DFT results

Compound; Space group; System; Method; Result
orthorhombic POClF2; Pnma, #62; -; HSE06+D3; enthalpy of formation -2.11 eV atom⁻¹
orthorhombic LiCuS2; Cccm, #66; -; r2SCAN; "D_calc 3.50 g/cm^3; cohesive energy Ec 3.38 eV atom⁻¹"
Cr5Ga; P-3m1; -; r2SCAN; atomic volume 13.2 Å^3/atom
orthorhombic ThRu; Cmcm, #63; -; r2SCAN; bulk modulus K 120 GPa
double perovskite Sr2CaUO6; -; -; TASK; theoretical direct–fundamental bandgap difference (TASK) 0.02 eV
L12 Mn3Ge; -; -; r2SCAN+DMFT at 600 K with a fixed double counting; "magnetic-ion character at the poorer band edge in DMFT, set to 0 if gapless or if a wide band determines the gap 0.00 %; DMFT lasting moment m averaged over the Mn sites 2.63 μ_B"
TiSi2-type RuAl2; -; (111) slab; r2SCAN; surface energy per unit area 2.23 J/m^2
orthorhombic BaCd2O3; Cmcm, #63; -; HSE06; enthalpy of formation -1.47 eV atom⁻¹